First-principles data

We ran RPBE//r2SCAN+rVV10 on the reaction SiCl2(g) + H* → SiHCl2* (insertion in a surface bond) at a surface Si atom on H-passivated Si(001)-(2×1) with +3.0% biaxial in-plane strain (2.51 nm² cell) (remark: not checked against measurements) and found that its energy barrier measured from the adsorbed state is 0.50 eV, its saddle-point energy relative to the separated reactants is 0.71 eV, its Ea,rev is 1.81 eV and its overall reaction barrier, maximum energy rise from any state to a subsequent state is 0.71 eV.

When the reaction SiHCl2* → SiHCl* + Cl* (decomposition of an adsorbed fragment; the group's Cl moves to a surface Ge atom that is three or more bonds from its site, and its Si atom bonds to a surface Ge atom that is two bonds from its site) at the two atoms of one dimer (Ge-SiHCl2 and Ge-H) on otherwise clean Si(001)-2×1, with its top layer of Ge (2.36 nm² cell) is calculated with rev-vdW-DF2//r2SCAN+rVV10 (remark: r2SCAN+rVV10 missed its lab check on barriers; a state with two lone dangling bonds may have a lower, spin-polarized form), the ΔE‡ is 0.79 eV and the Ea,rev is 0.23 eV.